Simulation summary

| formula | functional | energy of the magnesium compound's zinc blende above its rock salt in PBE [meV per formula unit] | energy of the host's rock salt above its zinc blende in PBE [meV per formula unit] |
|---|---|---|---|
| wurtzite zinc oxide | DFT (PBE) | 202 | 292 |